Simulation summary

Br₆IrKNi (P312) by r2SCAN+U+rVV10 => volume per atom 29 Å³/atom
CaGa₂NiPd (I-4m2) by r²SCAN => occupation n_4p per Ga atom 2.5, band center ε_4p − E_F of occupied Ga states -2.80 eV
AuHI (Fmmm) by HSE06 => computed smallest direct gap 3.02 eV, computed E_g^SOC 2.14 eV, computed minimum direct band gap with spin-orbit coupling 2.86 eV
MoO₅V (P1) by r2SCAN+U+rVV10 shifted to the HSE06 gap => computed absorption onset relative to the band gap 0.32 eV, absorption threshold for vertical transitions at α = 10 μm⁻¹ 2.45 eV, direct optical absorption coefficient α at λ = 589 nm 0.82 per μm, ideal solar cell efficiency η (thickness L = 0.5 μm, direct absorption) 17.6 %
L10 HgPd by r²SCAN => Drude plasma energy ħΩ_p 6.69 eV, rms Fermi velocity ⟨v_F²⟩^(1/2) 11.1 ×10⁵ m/s, product of resistivity and mean free path 12.6 ×10⁻¹⁶ Ω m², plasma frequency along the direction where it is lowest 5.94 eV, largest intraband plasma frequency 7.97 eV, resistivity–mean free path product along the best axis 9.48 ×10⁻¹⁶ Ω m²
Ag₃BS₄ (Pmn2₁) by r²SCAN => Drude plasma energy ħΩ_p 2.72 eV, rms Fermi velocity ⟨v_F²⟩^(1/2) 2.78 ×10⁵ m/s, product of resistivity and mean free path 19.4 ×10⁻¹⁶ Ω m², plasma frequency along the direction where it is lowest 1.77 eV, largest intraband plasma frequency 3.95 eV, resistivity–mean free path product along the best axis 9.59 ×10⁻¹⁶ Ω m²
La2Pt4AgAl3 (P-4m2) by r²SCAN => Drude plasma energy ħΩ_p 4.04 eV, rms Fermi velocity ⟨v_F²⟩^(1/2) 4.52 ×10⁵ m/s, product of resistivity and mean free path 14.9 ×10⁻¹⁶ Ω m², plasma frequency along the direction where it is lowest 2.88 eV, largest intraband plasma frequency 4.51 eV, resistivity–mean free path product along the best axis 11.6 ×10⁻¹⁶ Ω m²
CuO₈W₂Zn (P1) by r2SCAN shifted to the HSE06 gap => absorption threshold for vertical transitions at α = 1 μm⁻¹ 3.72 eV, computed absorption onset relative to the band gap 0.12 eV, absorption threshold for vertical transitions at α = 10 μm⁻¹ 3.81 eV, direct optical absorption coefficient α at λ = 589 nm 0.00 per μm, ideal solar cell efficiency η (thickness L = 0.5 μm, direct absorption) 0.4 %